| Crystal | System | Theory | Remark | Quadrupole coupling eQVzz/h of ²⁷Al [MHz] | Field-gradient asymmetry η |
|---|---|---|---|---|---|
| wurtzite aluminum nitride | B incorporated on the Al sublattice, charge +1, spin 1/2, about Cs symmetry, nucleus: Al with 4 N at 1.86 to 1.88 Å, 1.88 Å from the atom with the most spin, mean of 2 alike | HSE06 | the sign means little, as η is near 1 | -3.38 | 0.93 |